DFT results

Formula & Symmetry & Case & Method & Remark & Result \\
\hline
BiPTa$_{2}$O$_{4}$S$_{4}$ & - & 2D form & DFT (PBEsol) & - & a-axis length 6.635 Å; lattice parameter b 12.82 Å; mean nearest-neighbour (NN) spacing 2.055 Å; thickness d from the bottommost to the topmost atom 2.716 Å \\
3R-tantalum disulphide & - & initial space group R3m, form 1 & PBE+D3(BJ) & - & calculated band gap E$_{g}$ 0.00 eV \\
monoclinic LaY$_{5}$Al$_{2}$O$_{12}$ & Cm & - & DFT (PBEsol) & - & formation energy from the elements -3.53 eV/atom \\
orthorhombic BaSrZrTiO$_{6}$ & Pmm2 & uniaxially strained by -0.75% along [001] & DFT (PBE) & doubtful & directional harmonic mean hole mass ⟨1/m$_{h}$*⟩⁻¹ 1.287 mₑ \\
rutile SnO2 & P42/mnm & +2% uniaxial strain along [001] & rigid-ion Morse (force field) & - & frequency of the lowest Γ-point optical mode (negative values denote imaginary frequencies) 170.6 cm^-1 \\
WNb2ReS8 & P-6m2 & - & PBE+D3(BJ) & - & calculated density 6.317 g cm⁻³; mean nearest-neighbour (NN) spacing 2.428 Å; a-axis length 3.237 Å; c-axis length 23.54 Å; Nb-site bond length averaged over the 6 nearest neighbours 2.450 Å \\
orthorhombic Ag$_{2}$InGaTe$_{4}$ & Ama2 & under biaxial strain of +1% in the (001) plane & DFT (PBE) & - & volume per atom 33.9 Å³/atom \\
tetragonal Sc$_{3}$InAl$_{3}$N$_{7}$ & I4mm & shear strain of +4.5% between the [110] and [001] directions & DFT (PBEsol) & - & mean nearest-neighbour (NN) spacing 2.045 Å; shortest center-to-vertex distance in the In coordination polyhedron 2.191 Å; distance from In to its farthest first-shell neighbor 2.400 Å \\
orthorhombic TiMoSi$_{2}$ & Pmmm & - & DFT (LDA) & - & average DOS within approximately ±0.2 eV of the Fermi level 0.519 states/eV per atom; avg. Fermi velocity v$_{F}$ 5.013 10⁵ m/s; shear modulus (VRH average) 86.29 GPa; isotropic Young's modulus in the Voigt–Reuss–Hill (VRH) scheme 224.2 GPa; ν$_{VRH}$ 0.299; aggregate compressional wave velocity V$_{P}$ 7.077 km s⁻¹ \\
monoclinic NbTi$_{3}$Si$_{2}$Ge$_{2}$ & Pm & - & DFT (LDA) & - & Fermi-level density of states 0.639 states/eV per atom \\
monoclinic Zn$_{4}$S$_{3}$Se & Pm & - & PET-OMAD-S (machine-learned potential) & - & volume per atom 20.0 Å³/atom \\
Ag2NiSn & F-43m & - & DFT (PBE) & - & average DOS within approximately ±0.2 eV of the Fermi level 0.414 states/eV per atom; avg. Fermi velocity v$_{F}$ 8.074 10⁵ m/s \\